First-principles data

Task: estimate the LDA (VWN) result for Sn5Ge3 (P-43m) (+2.4% biaxial strain in the (001) plane).
Answer: density of states within about 0.2 eV of the Fermi level 0.093 states/eV per atom

Q: What does r2SCAN meta-GGA give for trigonal Hf2TiC3 (P-3m1)?
A: The volume is 12 Å³ per atom.

Task: estimate the PET-OMAD-S (machine-learned potential) result for SiSeH2 (P4/mmm) (remark: without LO-TO splitting).
Answer: highest zone-center phonon 1441 cm⁻¹

Q: What does DFT (PBEsol) give for SbGaS2Te (Imm2)?
A: The lowest optical phonon at the zone centre (negative if imaginary) is -132.7 cm⁻¹.

Task: estimate the MACE-MPA-0 (machine-learned potential) result for tetragonal FeCo4 (I4/mmm) (uniaxial [100] strain of +1%).
Answer: energy relative to the unstrained cell 0.443 meV/atom and uniaxial stress, positive in tension 1.252 GPa

Task: estimate the rev-vdW-DF2 result for monoclinic Ge4SSeTe2 (Pm).
Answer: hole mass (harmonic mean over directions) 0.393 m_e

Q: What does HSE06@PBE give for orthorhombic NaH2AlCO5 (Imma)?
A: The computed smallest direct gap is 7.470 eV.

Task: estimate the vdW-DF result for Ag5PdSn2 (Pmm2).
Answer: volume 20 Å³ per atom

Task: estimate the DFT (PBE) result for tetragonal Sc2Ir5CoB2 (P4/mbm).
Answer: computed gap between filled and empty bands at the mesh's k-points, which can be wider than the band gap (0 if under 0.1 eV) 0.00 eV

Q: What does DFT (PBE) give for rhombohedral RbLaAsCl (R3m) ((0001) plane strained biaxially by +1%)?
A: The volume is 35 Å³ per atom.

Task: estimate the PET-OMat-S (machine-learned potential) result for hcp Ru ((10-10) plane strained biaxially by -1.6%).
Answer: lowest optical phonon at the zone centre (negative if imaginary) 201.0 cm⁻¹

Q: What does DFT (PBEsol) give for tetragonal Cs2Cd2Cl3I3 (P-4m2)?
A: The volume is 35 Å³ per atom.